## Zn3HgO4 (space group Pmn2_1, no. 31), oxygen-site fluorine (FO) (site 2 of 3), 1 in every 16 substituted
r2SCAN results
length of lattice vector a: 6.723 Å
unit-cell parameter b: 5.793 Å
lattice parameter c: 5.438 Å
⟨d_NN⟩ (dopant site, 3-fold coordination): 2.133 Å
per-atom volume change ΔV/V_0: 1.459 %

## (001)-oriented orthorhombic NiGe surface, 11.5 Å thick film
LDA results
electronic DOS in a window of about ±0.2 eV centered on the Fermi energy: 0.464 states/eV per atom

## MnSbTe (space group P3m1), sheet, 1 layer
HSE06 results
electronic DOS in a window of about ±0.2 eV centered on the Fermi energy: 0.436 states/eV per atom
spin polarisation in the vicinity of the Fermi level: 41.95 %
maximum atom-resolved spin moment: 3.909 μB

## FeK2O6I (space group Fm-3m, no. 225), neutral vacant oxygen site (VO), 40-atom simulation cell, with respect to the elemental phases
r2SCAN results
remark: not the ground state
formation enthalpy: 1.37 eV

## Ni9GdMg2 (space group R-3m, no. 166), neutral vacant magnesium site (VMg), 36-atom simulation cell, with respect to the elemental phases
r2SCAN results
remark: doubtful: it includes the strain energy of another functional's geometry
formation enthalpy: 2.55 eV

## (100)-oriented IrCuS2 surface (space group P2/m, no. 10), 11.8 Å thick film
HSE06 results
E_surf: 0.79 J/m²

## In4CuPt2 (space group R-3m, no. 166)
WC results
electronic DOS in a window of about ±0.2 eV centered on the Fermi energy: 0.445 states/eV per atom

## FeNb2B2 (space group P4/mbm, no. 127)
OFR2 results
magnetization M: 0.36 μB/atom

## Al3CuCoRhHf3 (space group P-6, no. 174), neutral rhodium antisite on the aluminum site (RhAl), 27-atom simulation cell, with respect to the elemental phases
MS0 results
remark: doubtful: it includes the strain energy of another functional's geometry
formation enthalpy: -0.01 eV

## InZn15 (space group P-6m2, no. 187), zinc-site tin (SnZn) (site 3 of 5), 1 in every 45 substituted
MACE-MPA-0 (machine-learned potential) results
substitutional energy: 0.59 eV

## Zr3S2Se4 (space group P3m1, no. 156), selenium-site bromine (BrSe) (site 4 of 4), 1 in every 16 substituted
HSE06+D3(BJ) results
theoretical max. energy gap near E_F: 0.711 eV
theoretical E_LUMO − E_HOMO: 0.000 eV

## Zn4SbPN6 (space group Cm, no. 8)
HSE06 results
theoretical E_g: 2.62 eV

## Na2CdSiSe4 (space group I-4), (100) surface, 16.7 Å film
rev-vdW-DF2 results
electron affinity χ: 3.94 eV

## (101)-oriented WCaO4 surface (space group I4_1/a, no. 88), 4.7 Å thick film
HSE06 results
theoretical E_g: 6.58 eV

## La2TiZnBiAsO2 (space group I212121)
PBEsol results
cell volume per atom: 20.1 Å^3/atom

## NbCrTe5 (space group P21/m), (001) surface, 20.1 Å film
HISS results
theoretical E_g: 0.00 eV